First-principles data

We ran r²SCAN on the Fe6ScGe6 (10-11) surface in P6/mmm (outermost layer 2 Ge, subsurface 3 Fe) and found that its moment within spheres of topmost atoms (Fe) is 2.81 μB. We ran HSE on a random alloy of TeO1.5S0.5 in P41212 (remark: The cell didn't keep the structure that is given, since its atoms moved up to 1.8 Å from their sites, so its values are those of a distorted form) and found that its theoretical band gap is 2.66 eV. We ran r2SCAN+rVV10 on CeCdBr6 in C2/m and found that its exfoliation energy is 13.1 meV/Å², its exfoliation energy is 73 meV/atom, its layer ionisation energy is 7.48 eV, its layer electron affinity is 6.28 eV and its layer thickness between outermost nuclei is 3.90 Å. We ran r2SCAN with HSE06 band edges on C_N in VSr2N3 in C2/c (crystallographic site 4e, x/a = 0, y/b = 0.55, z/c = 0.25) (remark: further charges may be stable) and found that its unpaired electrons (charge +1) is 2, its unpaired electrons (charge 0) is 1 and its unpaired electrons (charge -1) is 0.00. We ran r²SCAN on the Os4NdB4 (100) surface in P42/n (outermost layer a half layer of Nd, subsurface Os) and found that its tensile surface stress averaged over directions is 0.2 N/m. We ran r²SCAN on the AlAgSeS (010) surface in Cc (outermost layer AgSe, subsurface Al, from the bulk band edges) and found that its electron affinity is 4.01 eV. When the (001) surface of Cu3AsSe4 in I-42m (ending in half a plane of Cu over 2 Se) is calculated with r²SCAN, the surface energy is 0.42 J/m2. When Br vacancy in Sr2CuO2Br in R-3m is calculated with r2SCAN with HSE06 band edges, the emission width at 300 K (hole capture at charge 0) is 0.47 eV.